Computed values

Crystal & Symmetry & Theory & Remark & Result \\
\hline
MoTlOCl4 & C2, No. 5 & LDA & doubtful & magnetic moment per atom 0.1 μ_B/atom \\
TiTaNiAu & P4mm, No. 99 & HSE & - & calculated band gap 0.0 eV \\